First-principles data

With r²SCAN+rVV10, we obtain for the reaction Si-N + H2S → Si-SH + H-N of one molecule with one Si-N bond in amorphous SiCN:H dielectric whose H atomic fraction is 39% (represented by Si36N22C28H54) (at one 1.79 Å bond picked for a low product, with the attacked Si bonded to 4 N, and the leaving N to 3 Si at angles of 112° and 127° to the bond, in the product) (remark: the glass is a bond-switching model) a Bader charge of the attacked Si of 3.02 e, a Bader charge of the leaving N of -2.01 e, a Bader charge of the molecule's S of -0.65 e and a Bader charge of the transferred H of 0.45 e.